r2SCAN+SOC predicts that KNbS$_{2}$ in P6$_{3}$/mmc (remark: The undoped crystal's own electrons and holes change the coefficient by 10 μV/K or more up to 10¹⁸ per cm³ at 900 K, and the second set's often at heavier doping and lower temperature too. Those values hang on the gap, and on giving electrons and holes the same relaxation time. r2SCAN usually makes a gap too narrow. HSE06 gives these bands a gap of 1.29 eV) has a S (undoped, τ ∝ 1/DOS, 600 K) of 769 μV K⁻¹ and a S (undoped, τ ∝ 1/DOS, 900 K) of 498 μV K⁻¹.